DFT results

Calculations on the vacancy–F complex (V_Si–Fᵢ) in diamond cubic silicon (No. 227) (charge 0, spin 1/2, about Cs symmetry, nucleus: Si with 4 Si at 2.36 Å, 5.85 Å from the atom with the most spin, mean of 2 alike) with DD-PBE0 on HSE06 geometries (remark: the isotropic part lacks core polarization) yield an isotropic HFCC of ²⁹Si of -17.4 MHz and an A_dip(²⁹Si) (A∥ = A_iso + 2A_dip) of -2.14 MHz.